Q: What does transition-state theory on r²SCAN+rVV10 give for the reaction [C4H9S]* + HfCl4 → Cl* + [C4H9S]HfCl3 at a full inhibitor layer of butanethiol (bound by BuSH → C4H9S* + ½ H2; 5.6 per nm²), less one molecule per cell, on pristine Cu(110) (in-plane cell area 1.08 nm², pressure of the gas 10 Pa) (remark: not checked against measurements; from a constrained structure, not a true saddle; the products lie above the transition state; the top may be a constrained point on the way into the layer; with estimated vibrations)?
A: The kB T² d ln k/dT for the reaction from the adsorbed state at 250 °C is 0.60 eV, the lg(A/s⁻¹) for the forward reaction of the adsorbed reactant, T = 250 °C is 12.6, the decadic logarithm of the rate coefficient in s⁻¹ for reaction out of the adsorbed state at 250 °C is 6.9 and the log10 γ (γ = reaction probability per collision) at 250 °C is -6.1.